Computed values

Q: What does r²SCAN+rVV10 give for the reaction N-H* + AlMe3 → N-AlMe2* + CH4 (first ligand exchange) on β-Si3N4 (0001) surface with NH2 and NH densities of 6.0 and 6.0 nm⁻², respectively (1.50 nm² cell) (remark: not checked against measurements)?
A: The adsorption energy before reaction, E(adsorbed) − E(separated) is -1.48 eV, the reaction energy after desorption of the gaseous product, relative to the separated reactants is -1.34 eV, the energy of reaction from isolated reactants to isolated products, at the best site identified is -1.78 eV, the E_rxn with the gaseous product still adsorbed, relative to the separated reactants is -1.51 eV and the desorption energy of the gaseous product is 0.16 eV.